DFT results

| crystal | space group | theory | remark | result |
|---|---|---|---|---|
| LiPb2IrO6 | R3 | r²SCAN | - | magnetisation 0.051 T; spin polarisation at Fermi level -53 % |
| Hf3Mn2Ni | P4/mmm | r²SCAN | metallic, and in good metals electrons carry most of the heat | bulk over shear modulus 2.33; longitudinal sound speed 4.60 km/s; transverse sound speed 2.40 km/s; mean sound speed 2.69 km/s; Debye temperature 320 K; minimum lattice thermal conductivity 0.84 W/(m K) |
| Y5Co2Sb | Fmmm | r²SCAN | - | elastic constant (C11) 111 GPa; elastic constant (C12) 37.7 GPa; elastic constant (C13) 49.7 GPa; elastic constant (C22) 89.4 GPa; elastic constant (C23) 53.0 GPa; elastic constant (C33) 71.3 GPa |
| CuMgPdF6 | P42nm | r²SCAN | - | gap slope with pressure -3.7 meV/GPa; theoretical gap slope with log volume 0.41 eV; theoretical least direct gap slope with log volume 0.13 eV; log moment slope with log volume 0.05; hydrostatic bulk modulus 111 GPa |
| Ba3Fe(BO3)3 | R-3 | r2SCAN+U | - | electron density of states mass 25 m_e; effective density of conduction states at 300 K 3.1e+21 per cm³; distance to the next conduction band of its spin 0.00 eV; distance to the conduction bottom of the other spin 0.06 eV; hole mass 9.9 m_e; hole density of states mass 8.1 m_e |
| C6H4BClF3NO2 | C2/c | r2SCAN+rVV10 | - | nearest neighbours (C–Cl) 1.73 Å |
| Ti6MnSe2 | P-62m | r²SCAN | - | interband ε2 (3 eV) 17; interband ε2 (5 eV) 7.8 |
| Tm3PbC | Pm-3m | r²SCAN | - | absorption of a small sphere in water (400 to 700 nm) 14 μm²/μm³; absorption of a small sphere in water (700 to 1350 nm) 4.8 μm²/μm³ |